Calculated properties

formula & space group & system & lab value & functional & result \\
\hline
AuIn$_{2}$ & Fm$\bar{3}$m & (110)-oriented surface, 9.2 Å film & - & DFT (LDA) & WF 4.32 eV \\
4H-elemental silver & - & - & - & DFT-PBEsol & density of states within about 0.2 eV of the Fermi energy 0.273 states/eV per atom; average electron speed at the Fermi level 13.54 10⁵ m/s \\
CdZnSeTe & P3m1 & neutral Cd vacancy, 36-atom cell & - & DFT-PBEsol & mean outward NN displacement Δr around the defect -0.234 Å; largest displacement magnitude among host-lattice atoms 0.238 Å \\
4H-SnS2 & P63mc & sheet, 1 layer & SnS2 (P-3m1): ionisation energy 6.44 eV (single crystal, 300 K, slight surface contamination, possible band bending, XPS) & PBEsol+D3(BJ) & IP 6.75 eV \\
indium oxychloride & Pmmn & 2D slab, 2 layers & - & PBE+D3(BJ) & nearest-neighbor distance averaged over all atoms 2.279 Å; z$_{max}$ − z$_{min}$ of the atomic positions 13.77 Å; mean interlayer distance 8.111 Å \\
Fe5CoNi4 & P2/m & - & - & MACE-MPA-0 (machine-learned potential) & E$_{f}$ -0.03 eV atom⁻¹ \\
PtNiAl$_{2}$ & P2$_{1}$ & (100)-oriented surface, 4.7 Å film & - & DFT-r2SCAN & density of states within about 0.2 eV of the Fermi energy 0.435 states/eV per atom \\
InAl$_{2}$As$_{3}$ & P3m1 & (11$\bar{2}$0)-oriented surface, 6.2 Å film & - & HSE06@PBE & IP 5.62 eV \\